Ta₃O₇F (Cmmm, No. 65) / DFT-r2SCAN / electronic permittivity by r2SCAN: 5.10
ordered K₀.₅Na₀.₅Cl (I4₁/amd, No. 141) / DFT-r2SCAN / electronic permittivity by r2SCAN: 2.34
Rb₂CeCl₆ (P3̄m1, No. 164) / DFT-r2SCAN / electronic permittivity by r2SCAN: 3.12
Hg2Nb2O7 (Fd-3m) / DFT-r2SCAN / electronic permittivity by r2SCAN: 6.91
TlAlF₆ (P4₁22, No. 91) / DFT-r2SCAN / electronic permittivity by r2SCAN: 1.91
Ba₁₂Ho₇AlO₂₄ (P1̄, No. 2) / DFT-r2SCAN / electronic permittivity by r2SCAN: 3.96
PCl₃ (P1̄, No. 2) / DFT-r2SCAN / electronic permittivity by r2SCAN: 2.77
β-Li2TiO3 (C2/c) / DFT-r2SCAN / electronic permittivity by r2SCAN: 4.37
Cs₂TeO₃ (P321, No. 150) / DFT-r2SCAN / electronic permittivity by r2SCAN: 2.88
matlockite-type CaBrF / DFT-r2SCAN / electronic permittivity by r2SCAN: 3.00
SrSO₄ (Cmcm, No. 63) / DFT-r2SCAN / electronic permittivity by r2SCAN: 2.47
Na₄Ag₃Cl₇ (R3̄m, No. 166) / DFT-r2SCAN / electronic permittivity by r2SCAN: 3.20